First-principles data

Calculations on GaN(10-10) carrying 2.0 × 10¹⁴ HCl cm⁻² on a termination of one OH per top Ga and one H per top N (0.99 nm² cell) with r²SCAN+rVV10 yield a mean Bader charge of added Cl bonded to 1 Ga of -0.63 e and a d_Cl-Ga (avg.), added Cl bound to 1 Ga of 2.186 Å. With r²SCAN+rVV10, we obtain for F-saturated Si(111) (one F bonded to each top Si atom) after 1.7 F per nm² has been adsorbed (1.15 nm² cell) (remark: a rebuilt layer, which a real surface needn't reach) a mean Bader charge of added F bonded to 1 Si of -0.88 e and a d_F-Si (avg.), added F bound to 1 Si of 1.599 Å. With r²SCAN+rVV10, we obtain for initially bare InP(110), after adsorbing 2.7 Br per nm² (1.47 nm² cell) (remark: a rebuilt layer, which a real surface needn't reach) a mean Bader charge of added Br bonded to 2 In of -0.55 e and a d_Br-In (avg.), added Br bound to 2 In of 2.696 Å. Calculations on initially bare Au(100), after adsorbing 3.0 S per nm² (1.34 nm² cell) with r²SCAN+rVV10 yield a mean Bader charge of added S bonded to 4 Au of -0.33 e and a d_S-Au (avg.), added S bound to 4 Au of 2.486 Å. With r²SCAN+rVV10, we obtain for the surface obtained from bare a-Al2O3 by exchanging 5.4 O per nm² for 2 Cl apiece (1.11 nm² cell) (remark: a rebuilt layer, which a real surface needn't reach; one patch of a glass that a learned potential made) a mean Bader charge of added Cl bonded to 2 Al of -0.83 e and a d_Cl-Al (avg.), added Cl bound to 2 Al of 2.320 Å. With r²SCAN+rVV10, we obtain for F adsorbed on clean Cu(100), coverage 3.9 nm⁻² (1.01 nm² cell) a mean Bader charge of added F bonded to 2 Cu of -0.71 e and a d_F-Cu (avg.), added F bound to 2 Cu of 1.940 Å. With r²SCAN+rVV10, we obtain for HCl-covered Ge(111):H (one H atop each top-layer Ge atom, 4.8 adsorbed HCl per nm²) (1.25 nm² cell) (remark: a rebuilt layer, which a real surface needn't reach) a mean Bader charge of added H bonded to 1 Ge of -0.28 e and a d_H-Ge (avg.), added H bound to 1 Ge of 1.527 Å. With r²SCAN+rVV10, we obtain for a rearranged model of OH-containing a-Ta2O5 with HCl adsorbed at an areal density of 0.8 nm⁻² (1.27 nm² cell) (remark: one patch of a glass that a learned potential made; the starting surface has a lower form) a mean Bader charge of added Cl bonded to 1 Ta of -0.70 e and a d_Cl-Ta (avg.), added Cl bound to 1 Ta of 2.499 Å. With r²SCAN+rVV10, we obtain for reconstructed hydroxylated hexagonal La2O3(0001) (OH-terminated) with 5.0 OH/nm² replaced by Br (1.20 nm² cell) (remark: a rebuilt layer, which a real surface needn't reach) a mean Bader charge of added Br bonded to 3 La of -0.72 e and a d_Br-La (avg.), added Br bound to 3 La of 3.133 Å. With r²SCAN+rVV10, we obtain for initially bare Si0.5Ge0.5(100), with buckled dimers (p(2×2)), after adsorbing 3.3 O per nm² (1.23 nm² cell) (remark: a rebuilt layer, which a real surface needn't reach; one random arrangement of the alloy) a mean Bader charge of added O bonded to 2 Si of -1.68 e and a d_O-Si (avg.), added O bound to 2 Si of 1.640 Å. With r²SCAN+rVV10, we obtain for reconstructed NH2-bearing α-cristobalite SiO2(101) carrying 4.9 adsorbed HF per nm² (1.63 nm² cell) (remark: the surface is metastable, as it has a lower form) a mean Bader charge of added F bonded to 1 Si of -0.88 e and a d_F-Si (avg.), added F bound to 1 Si of 1.637 Å. With r²SCAN+rVV10, we obtain for HBr-modified α-MoO3(010) (7.0 molecules/nm² adsorbed on the bare surface) (1.29 nm² cell) (remark: a rebuilt layer, which a real surface needn't reach; the slab may be too thin) a mean Bader charge of added Br bonded to 1 Mo of -0.32 e and a d_Br-Mo (avg.), added Br bound to 1 Mo of 2.444 Å. With r²SCAN+rVV10, we obtain for a reorganized form of the bare monoclinic ZrO2 (001) facet after HF adsorption to a coverage of 16.8 nm⁻² (1.07 nm² cell) (remark: a rebuilt layer, which a real surface needn't reach) a mean Bader charge of added H bonded to 1 O of 0.65 e and a d_H-O (avg.), added H bound to 1 O of 0.977 Å. Calculations on initially clean anatase TiO2(001) after adsorption of 0.8 HBr/nm² (1.28 nm² cell) with r²SCAN+rVV10 (remark: a rebuilt layer, which a real surface needn't reach; the starting surface has a lower form) yield a mean Bader charge of added H bonded to 1 O of 0.61 e and a d_H-O (avg.), added H bound to 1 O of 0.965 Å.